{"formula": "tetragonal Sr₂HgGe", "sg": "P4/mmm", "case": "P4/mmm site ordering, fraction of unlike pairs = 67%", "xc": "LDA (VWN)", "remark": "doubtful: it includes the strain energy of another functional's geometry", "total-energy difference E − E(ordered Fm3̄m) [meV/atom]": 41.05}